Calculated properties

formula & space group & functional & wavelength of the reflectance dip [nm] & reflectance at the dip [%] \\
\hline
InCuHo & P$\bar{6}$2m, hexagonal & DFT (r2SCAN) & 410 & 45 \\
ZnCo$_{4}$Fe$_{3}$ & P4/mmm, tetragonal & DFT (r2SCAN) & 490 & 54 \\